transition-state theory on ωB97M-V//r2SCAN+rVV10 run on amorphous SiO2 surface with an OH density of 4.1 nm⁻², reaction O-[C3H9Si]* + SiH(NMe2)3 → O-SiH(NMe2)2* + [C3H9Si]NMe2 (SiH(NMe2)3 = tris(dimethylamino)silane) at a full inhibitor layer of (dimethylamino)trimethylsilane (bound by SiMe3(NMe2) + H* → SiC3H9* + C2H7N; 2.8 per nm²), A = 1.45 nm², P = 10 Pa (remark: not checked against measurements; one patch of a glass that a learned potential made; the slab has a lower form; with estimated vibrations) finished: log10 of the surface reaction rate constant relative to the adsorbed state, k in s⁻¹, T = 250 °C = -14.5